{"formula": "cubic Ti6NiPt", "sg": "Pm-3", "case": "m/n superlattice, m = 1, n = 1", "xc": "PET-OMat-S (machine-learned potential)", "elastic Debye temperature [K]": 357.8}